DFT results

Q: What does HSE06//r²SCAN+rVV10 give for the removal of one surface atom as H2O(g) on α-Al2O3(0001) following HBr adsorption on the bare surface to θ = 7.3 nm⁻² (A = 1.37 nm² per surface cell) (remark: not checked against measurements; a rebuilt layer, which a real surface needn't reach; an upper bound)?
A: The E_rem, lowest value among the sites found, any ligands sourced from the surface is 1.89 eV.

Q: What does rev-vdW-DF2 give for CH3C(CH3)NH adsorbed on Al-terminated Al3Ta(110) (remark: this method missed its lab check)?
A: The E_ads (negative if bound) is -1.26 eV and the formation energy (gas-phase references: CH4, NH3, H2) is 1.86 eV.

Task: estimate the RPBE//r²SCAN+rVV10 result for the reaction SiCl2* → SiCl* + Cl* (decomposition of an adsorbed fragment; the group's Cl moves to a surface Ge atom that is bonded to its site) bridging neighbouring atoms of two dimers in one row (Ge and Ge) on otherwise clean Si(001)-2×1, with its top layer of Ge (2.36 nm² cell) (remark: not checked against measurements; the reference surface relaxed to a lower form).
Answer: energy of the products relative to the reactants 0.19 eV

Task: estimate the RPBE ΔSCF on r²SCAN+rVV10 geometries result for a Si atom (in SiH; bonded to H, and to 3 Ru of the surface) of the adsorbed product of the step SiH3* → SiH2* + H* (earlier: SiH4 dissociates at its bond to H) on bare (0001)-oriented ruthenium surface (surface coverage 0.99 nm⁻²) (remark: not checked against measurements; the product may have lower forms).
Answer: Si 2p3/2 chemical shift from silicon bonded to 4 H in the free SiH4 molecule, vacuum-referenced by adding the adsorbate-free surface's work function -3.33 eV

Q: What does transition-state theory on HSE06-D3(BJ)//r²SCAN+rVV10 (no better than guessing on published processes) give for the initial uptake of tricarbonyl(trimethylenemethane)ruthenium after the inhibitor bis(dimethylamino)dimethylsilane (100 Pa; a layer with a one-molecule gap in each cell wherever it stays, which leaves SiOCH with none) on native copper oxide, modeled as Cu2O(100) with 5.6 bridging OH groups per nm², versus SiOCH, modeled as methylated amorphous SiO2 with 2.8 Si-CH3 and 1.4 OH groups per nm² (precursor pressure of 10 Pa) (remark: r2SCAN+rVV10 missed its lab check on sticking probabilities; first steps on ideal surfaces, not a film's selectivity; one patch of a glass that a learned potential made; the limits are for a further step that takes 1 s or no time; the slab may have a lower form; this approach missed its lab check on selectivity; uptake on SiOCH may be too low; uptake on oxidised Cu is rough)?
A: The lower-bound estimate of the decadic logarithm of the uptake-rate ratio of oxidised Cu to SiOCH at 150 °C is -4.3, the lower-bound estimate of the decadic logarithm of the uptake-rate ratio of oxidised Cu to SiOCH at 250 °C is -5.6, the lower-bound estimate of the decadic logarithm of the uptake-rate ratio of oxidised Cu to SiOCH at 350 °C is -5.4, the upper end of the estimated range of log10 of the oxidized Cu to SiOCH uptake rate ratio at 150 °C is 1.6, the upper end of the estimated range of log10 of the oxidized Cu to SiOCH uptake rate ratio at 250 °C is 2.8 and the upper end of the estimated range of log10 of the oxidized Cu to SiOCH uptake rate ratio at 350 °C is 4.5.

Task: estimate the DD-PBE0 result for O_i in a-InGaZnO4 (local structure when q = 0: peroxide unit, one O bound to Ga/Zn at 1.88/2.07 Å, the other to Zn/Zn at 2.00/2.22 Å, EC − EF = 0, energy referred to ½O2) (remark: a learned potential made the glass; not checked against measurements, and a related check on crystals missed; one site in one model; includes a lasting rearrangement of the glass).
Answer: energy of formation for charge state -2 -1.78 eV

Task: estimate the harmonic transition-state theory on optB88-vdW//rev-vdW-DF2 result for I transfer from adsorbed SiIN(C(CH3)(NCH(CH3)2))(CH(CH3)2) to the Ni/Si-terminated NiSi(111) surface (forming SiN(C(CH3)(NCH(CH3)2))(CH(CH3)2)* and I*) (remark: the same calculation in rev-vdW-DF2 missed its lab check on barriers; the saddle has no imaginary mode on a rigid slab).
Answer: log₁₀(k_−1/s⁻¹), reverse step, per site with θ = 1 for each reacting adsorbate, T = 300 °C 3.6

Q: What does r²SCAN-D4//ωB97X-D3(BJ) give for gaseous CF3I (name: trifluoroiodomethane) (remark: not checked against measurements)?
A: The electron affinity (adiabatic) is 1.39 eV and the vertical detachment energy (VDE) of the anion is 2.72 eV.

Task: estimate the transition-state theory on r²SCAN+rVV10 result for the reaction O-H* + HfCp(OMe)3 → O-Hf(C5H5)(OMe)2* + MeOH (HfCp(OMe)3 = (cyclopentadienyl)trimethoxohafnium) on amorphous HfO2 with 6.7 OH per nm² (1.19 nm² cell, gas at 10 Pa) (remark: not checked against measurements; includes a surface proton's move; one patch of a glass that a learned potential made).
Answer: Arrhenius activation energy for product desorption into the gas phase at 250 °C 0.49 eV, log10 of the pre-exponential factor for product desorption in s⁻¹ at 250 °C 17.0 and log10 of the desorption rate constant of the gaseous product in s⁻¹ at 250 °C 12.3

Task: estimate the LAK with a full core hole on r²SCAN geometries result for a hydroxyl's O at interstitial H (charge +1) in amorphous indium gallium zinc oxide with an atomic ratio of In:Ga:Zn = 5:1:3 (remark: such values missed their lab check; a learned potential made the glass; some sites aren't minima in HSE06; some sites include a lasting rearrangement of the glass).
Answer: mean O K-edge XAS centroid shift over 16 sites, relative to the same atom in the defect-free structure 1.00 eV, shift in the center of gravity of the O K-edge absorption spectrum relative to the same atom in the defect-free structure, lowest value among 16 sites 0.31 eV, shift in the centre of gravity of the O K-edge absorption with respect to the same atom in the absence of the defect, maximum across 16 sites 1.31 eV, SD (1σ) of the shift in O K-edge XANES centroid energy over 16 sites 0.26 eV, O K-edge XAS center-of-mass shift vs. the same atom with no defect (avg. of the 6 sites with 2 O–In and 1 O–Zn bonds) 0.80 eV and shift of the centroid of the O K-edge absorption (relative to the same atom without the defect, mean over the 5 sites where it's bonded to 3 In) 1.14 eV

Q: What does r²SCAN+rVV10 give for tetragonal (P42/nmc) ZrO2 with Al on 6.25% of the cation sites and compensating vacancies on 1.56% of the O sites (clamped to the polar phase's (111) plane at +1% biaxial strain, in its own lowest orientation, one quasi-random Zr30Al2O63 cell) (remark: not checked against measurements)?
A: The theoretical bandgap (counting any defect levels) is 4.36 eV.

Q: What does ωB97M(2)//PBE0-D3(BJ) give for the gas-phase reaction Nb(NEt2)5 → Nb(NHEt)(NEt2)4 + C2H4 (remark: not checked against measurements)?
A: The one-step enthalpic barrier at 298 K is 269.9 kJ/mol.

Task: estimate the PBEsol at r²SCAN's lattice result for As on Si's site next to interstitial C in diamond cubic Si (space group Fd-3m) (charge +1, C1 symmetry, local vibrational mode: the highest of 2).
Answer: harmonic frequency calculated in the 64-atom host supercell with one k-point 981 cm^-1

Q: What does CCSD(T)//ωB97X-D3(BJ) give for the ligand-exchange pathway from Al(CH3)3 + Si2H6 to AlH(CH3)2 + CH3SiH2SiH3 in the gas phase (remark: not checked against measurements)?
A: The 298 K reaction enthalpy is 5.4 kJ/mol.

Task: estimate the a collision-limit estimate on ωB97M(2)//PBE0-D3(BJ) with Lindemann falloff result for the gas-phase reaction CH3CHNCH3 → CH3CHN + CH3 (remark: not checked against measurements).
Answer: upper-limit log10 k (k in s⁻¹) at 300 °C with 100 Pa of N2 as bath gas -10.0

Task: estimate the B2GP-PLYP-D3(BJ)//ωB97X-D3(BJ) result for gaseous BF2(NH2) (name: aminodifluoroborane) (remark: not checked against measurements).
Answer: AIE 10.91 eV